BEEF-vdW on rev-vdW-DF2 geometries gives an ordered monolayer of the alkyne C8H6 (R-C≡CH → RCC* + ½ H2, R = phenyl) on bare W(110) surface (3.54 molecules per nm², 1 per cell) (remark: not checked against measurements) a reaction energy per molecule relative to the uncoated surface and gas-phase molecules (negative = favorable) of -3.60 eV and a φ (uncoated substrate) of 5.05 eV.